Computed values

1. wurtzite GaN with 41.7% Sc on the cation sublattice, stress-free, one Ga28Sc20N48 SQS, homogeneous ferroelectric reversal along the path through the layered-hexagonal nonpolar reference: r2SCAN+rVV10 (remark: not checked against measurements) switching barrier 135.2 meV per formula unit, energy of the reversed state relative to the start, with the dopants left in place -1.6 meV per formula unit
2. polar orthorhombic (Pca21) HfO2 with Ce on 6.25% of the cation sites, with the dopants filling adjacent cation planes in turn, normal to the polar phase's c axis, stress-free, Hf30Ce2O64 cell, uniform polarization reversal with oxygen crossing the cation planes, through Pbcm: r2SCAN+rVV10 (remark: not checked against measurements) switching barrier 161.7 meV per formula unit, energy of the reversed state relative to the start, with the dopants left in place 0.0 meV per formula unit, spontaneous polarization (half the charge switched along c) 69.2 μC/cm²